Calculated properties

T′-Sm2CuO4 [I4/mmm, tetragonal]; a learned potential, Reuss's bound at 300 K, on a structure that the potential relaxed and DFT didn't; MLIP-predicted bulk modulus (Reuss average) at room temperature 150.3 GPa
Ho2InGe2 [P4/mbm, tetragonal]; a learned potential, Reuss's bound at 300 K, on a structure that the potential relaxed and DFT didn't; MLIP-predicted bulk modulus (Reuss average) at room temperature 70.2 GPa
Ho2MgZrAs4 [P4/mmm]; a learned potential, Reuss's bound at 300 K, on a structure that the potential relaxed and DFT didn't; MLIP-predicted bulk modulus (Reuss average) at room temperature 85.3 GPa
YZr3P4 [Pm-3m]; a learned potential, Reuss's bound at 300 K, on a structure that the potential relaxed and DFT didn't; MLIP-predicted bulk modulus (Reuss average) at room temperature 129.5 GPa
LuIr2In [Fm-3m]; a learned potential, Reuss's bound at 300 K, on a structure that the potential relaxed and DFT didn't; MLIP-predicted bulk modulus (Reuss average) at room temperature 173.7 GPa
NaFeB4 [Pbam, orthorhombic]; a learned potential, Reuss's bound at 300 K, on a structure that the potential relaxed and DFT didn't; MLIP-predicted bulk modulus (Reuss average) at room temperature 152 GPa
Y3TaC2H4 [P-3m1, trigonal]; PET-OMAD, Reuss's bound at 300 K (on a structure that the potential relaxed and DFT didn't); MLIP-predicted bulk modulus (Reuss average) at room temperature 117 GPa
KMgAsO3 [P213, cubic]; a learned potential, Reuss's bound at 300 K, on a structure that the potential relaxed and DFT didn't; MLIP-predicted bulk modulus (Reuss average) at room temperature 48.3 GPa